DFT results

Q: What does DFT-r2SCAN give for monolayer PbGeSSe in the SnS structure (Ge, Se above, Pb, S below) (polar shift rotated to zigzag, polar-phase lattice parameters) (remark: not checked against measurements)?
A: The relative energy (polar phase set to zero) is 122.06 meV per 4-atom cell.

Task: estimate the r²SCAN+rVV10 result for an SnS-type monolayer of SnTe (at -2% biaxial strain, in a form that is relaxed from a start with the two planes slid opposite ways, and the metals close together between the chalcogens, on the polar form's lattice) (remark: not checked against measurements).
Answer: relative energy (polar phase set to zero) 129.18 meV per 4-atom cell

Task: estimate the DFT-PBEsol result for an SnS-type monolayer of SnSiSSe (Si and S above, Sn and Se below) (in a form with the polar displacement turned along the zigzag axis, on the polar form's lattice) (remark: not checked against measurements; the gap closes away from the polar form, so it's sensitive to the k-mesh).
Answer: relative energy (polar phase set to zero) 542.73 meV per 4-atom cell

Task: estimate the DFT-r2SCAN result for monolayer SiGeSeTe in the SnS structure (Si, Te above, Ge, Se below) (displacement oriented along the diagonal, cell and atoms relaxed) (remark: not checked against measurements; the gap closes away from the polar form, so it's sensitive to the k-mesh).
Answer: relative energy (polar phase set to zero) 61.82 meV per 4-atom cell

Task: estimate the HSE06 on r²SCAN+rVV10 geometries result for SnS-type Pb2SeTe monolayer, PbSe side up and PbTe side down (high-symmetry nonpolar form, at the FE lattice parameters) (remark: not checked against measurements).
Answer: relative energy (polar phase set to zero) 14.31 meV per 4-atom cell

Q: What does DFT-r2SCAN give for monolayer GeSe (SnS type) (at -2% strain along the armchair axis with the other axis held, in a form that is relaxed from a start with the two planes slid opposite ways, and the metals close together between the chalcogens, on the polar form's lattice) (remark: not checked against measurements; the gap closes away from the polar form, so it's sensitive to the k-mesh)?
A: The relative energy (polar phase set to zero) is -55.94 meV per 4-atom cell.

Task: estimate the DFT-PBEsol result for an SnS-type monolayer of GeTe (in a form with no polar shift, on its own relaxed lattice) (remark: not checked against measurements; the gap closes, so it's sensitive to the k-mesh).
Answer: relative energy (polar phase set to zero) 8.58 meV per 4-atom cell

Q: What does r²SCAN+rVV10 give for an SnS-type monolayer of SnSe (at +1% biaxial strain, in a form that is relaxed from a start with the two planes slid opposite ways, and the metals close together between the chalcogens, on the polar form's lattice) (remark: not checked against measurements)?
A: The relative energy (polar phase set to zero) is 212.13 meV per 4-atom cell.

Task: estimate the r²SCAN+rVV10 result for single-layer SnS-type SnSiTe2 with upper Si/Te and lower Sn/Te atoms (polar shift rotated to zigzag, polar-phase lattice parameters) (remark: not checked against measurements).
Answer: relative energy (polar phase set to zero) 183.92 meV per 4-atom cell

Task: estimate the DFT-r2SCAN result for an SnS-type monolayer of PbSnSeTe (Sn and Te above, Pb and Se below) (in a form with the polar displacement turned along the zigzag axis, on the polar form's lattice) (remark: not checked against measurements).
Answer: relative energy (polar phase set to zero) 8.15 meV per 4-atom cell